the Σ59 (7-13)[11-2] symmetric tilt grain boundary in fcc Cu by PBEsol (remark: not checked against measurements) -> interfacial work of separation 2.93 J m-2